DFT results

| Formula | Case | Functional | Remark | Result |
|---|---|---|---|---|
| SiH2Cl2* scission to SiH2Cl* + Cl* on Si-terminated PtSi (011) (axis convention b < a < c) precovered by 17.7 Pt nm⁻² | 1.58 nm² cell | rev-vdW-DF2 | not checked against measurements; an adsorbed state may be short-lived; it may split as it lands | reaction energy (each species adsorbed separately) -0.77 eV |
| Ge_2Si≡Ge• centre near the interface of SiO2 on relaxed Si0.25Ge0.75(001) | 0.5 Å into the Si0.25Ge0.75 from interface 2, total charge +1, reaction: Ge-H → bare Ge + H in a nearby bond | r²SCAN | one path at one site in one model; more than one step, with one saddle converged; a carrier stays in the bands, so the reacting atoms have another charge; the same calculation in HSE06 missed its lab check | forward barrier 2.05 eV; reverse barrier 0.69 eV |
| O vacancy near the interface of orthorhombic HfO2(100) on amorphous SiO2 | 3.0 Å into the amorphous SiO2 from interface 1, at a site bonded to 2 Si | HISS | one site in one model; a metastable level in HSE06; the same calculation in HSE06 missed its lab check | transition level above valence band of orthorhombic HfO2 (+2/+1) 3.40 eV; transition level above valence band of orthorhombic HfO2 (+1/0) 2.44 eV |
| F on O's site in amorphous InGaZnO4 (cooled at 270 K/ps) | at an O site originally bonded to Ga at 1.90 Å, Ga at 2.04 Å, In at 2.12 Å, In at 2.30 Å | DD-PBE0 | a learned potential made the glass; not checked against measurements; one site in one model; includes a lasting rearrangement of the glass | Fermi level, counted upwards from the conduction band minimum, at which the ion takes two electrons and parts into a neutral O vacancy and a distant ion (charge +1) 0.38 eV |